| Crystal | Space group | Case | lab value | Functional | Remark | Result |
|---|---|---|---|---|---|---|
| V3Mo5 | P4/mmm | W substituting for V (site 1 of 2), 1 in 12 | - | r2SCAN-L | doubtful: it includes the strain energy of another functional's geometry | substitution energy E_sub 0.2 eV |
| Hf3SSe3Te2 | P3m1 | - | - | rev-vdW-DF2 | - | density of states N(E) averaged over approximately EF ± 0.4 eV 0.209 states/eV per atom |
| InS (indium monosulfide) | R-3m | - | InS (orthorhombic, Pnnm): electron mass 0.4 m_e | DFT-LDA | - | me* 0.14 m_0 |
| PdAu12In6 | R-3 | - | - | DFT (PBEsol) | - | K0 105 GPa |
| TiNbMo2Al12 | I4/mmm | neutral Mo antisite on the Al site (next to 8 Al, 2 Nb and 2 Ti), 32-atom cell | - | HSE06 hybrid DFT | - | density of states N(E) averaged over approximately EF ± 0.4 eV 0.213 states/eV per atom |
| ZrGe2O6 | P-31m | - | - | DFT-LDA | doubtful | directionally averaged hole effective mass (harmonic mean) 1.841 m_0 |
| BaPtGaSn2 | I4mm | Eu atom occupying a Ba lattice site, 1 in 5 | - | r2SCAN meta-GGA | - | density of states N(E) averaged over approximately EF ± 0.4 eV 0.511 states/eV per atom; spin polarization around the Fermi energy 34.39 %; M_tot per cell 6.879 μ_B; max. atomic spin moment ms 6.912 μ_B |
| Bi3AsS3 | P21/m | Ge substituting for As, 1 in 4 | - | HSE06 hybrid DFT | doubtful: it includes the strain energy of another functional's geometry | substitution energy E_sub 1.5 eV |
| NiPt | I41/amd | - | - | DFT (PBEsol) | doubtful | MAE (positive for easy axis) -0.164 meV/atom; magnetocrystalline anisotropy energy density (positive for an easy axis) -2.039 MJ/m³ |
| Sr6ZrO8 | Fm-3m | S atom occupying an O lattice site (6-fold site), 12.5% S | - | DD-RSH-CAM | - | calculated widest DOS gap near the Fermi level EF 6.186 eV; calculated energy gap between occupied and unoccupied states 6.186 eV |
| MnPt3Sb8(0001) | R-3 | 11.1 Å film | - | DFT (PBEsol) | not the ground state | net magnetic moment μ 0.2 Bohr magnetons per atom |
| MgCdZnSe3 | P6_3mc | - | - | MACE-MPA-0 (machine-learned potential) | - | lowest optical phonon frequency at Γ (imaginary shown as negative) 23.14 1/cm |
| Ti5Ge3 | P6_3/mcm | - | - | TM | - | density of states N(E) averaged over approximately EF ± 0.4 eV 0.728 states/eV per atom |
| Fe4CoAl5 | P4/mmm | neutral O interstitial, 40-atom cell, from the pure elements | - | SOGGA | doubtful: it includes the strain energy of another functional's geometry | ΔEf -0.7 eV |
| CsGeO6I | P312 | neutral I self-interstitial, 27-atom cell | - | HSE06 hybrid DFT | - | calculated widest DOS gap near the Fermi level EF 2.419 eV; calculated energy gap between occupied and unoccupied states 0.000 eV |
| Ru2CoAl3 | P-3m1 | (11-20) surface, 10.4 Å film | - | HSE06 hybrid DFT | doubtful | work function φ 4.7 eV |